Computed values

[r2SCAN] Mg3RhCu2 (10-10) surface [#164], film 15.2 angstroms in thickness: nearest-neighbor distance averaged over all atoms = 2.607 Å, extent of the slab's atomic coordinates along the surface normal = 13.90 Å, minimum distance between any two atoms = 2.476 Å
[r2SCAN] Sc3Rh2Ag [P4/mmm], (110) surface, 4.5 Å film: nearest-neighbor distance averaged over all atoms = 2.640 Å, extent of the slab's atomic coordinates along the surface normal = 2.332 Å, minimum distance between any two atoms = 2.579 Å
[r2SCAN] Sc5ZrIn4 (110) surface [#123], film 9.3 angstroms in thickness: nearest-neighbor distance averaged over all atoms = 3.039 Å, extent of the slab's atomic coordinates along the surface normal = 7.405 Å, minimum distance between any two atoms = 2.960 Å
[r2SCAN] In5PAs4 (100) surface [#139], film 4.0 angstroms in thickness: nearest-neighbor distance averaged over all atoms = 2.599 Å, extent of the slab's atomic coordinates along the surface normal = 2.535 Å, minimum distance between any two atoms = 2.526 Å
[r2SCAN] ZrPdIn2 (110) surface [#123], film 9.1 angstroms in thickness: nearest-neighbor distance averaged over all atoms = 2.842 Å, extent of the slab's atomic coordinates along the surface normal = 7.034 Å, minimum distance between any two atoms = 2.737 Å
[r2SCAN] NaTlO2 (101) surface [#141], film 8.5 angstroms in thickness: nearest-neighbor distance averaged over all atoms = 2.169 Å, extent of the slab's atomic coordinates along the surface normal = 7.398 Å, minimum distance between any two atoms = 2.060 Å
[r2SCAN] CoPt4Ni4 (100) surface [#139], film 7.9 angstroms in thickness: nearest-neighbor distance averaged over all atoms = 2.522 Å, extent of the slab's atomic coordinates along the surface normal = 6.583 Å, minimum distance between any two atoms = 2.368 Å
[r2SCAN] W2Pt3Pd (110) surface [#25], film 9.0 angstroms in thickness: nearest-neighbor distance averaged over all atoms = 2.649 Å, extent of the slab's atomic coordinates along the surface normal = 6.938 Å, minimum distance between any two atoms = 2.552 Å